* amorphous InGaZnO4 of low density (5.53 g/cm³), O atom (bonded to 1 In, 1 Ga and 1 Zn; 3.38 Å from the defect) at interstitial H (charge +1; as a hydroxyl; nearest metals Ga at 2.3 Å, Zn at 2.6 Å, Zn at 2.7 Å, Ga at 2.9 Å and In at 3.1 Å): HSE06 on r²SCAN geometries (remark: such values missed their lab check; a learned potential made the glass) ¹⁷O NMR quadrupolar coupling parameter C_Q 4.72 MHz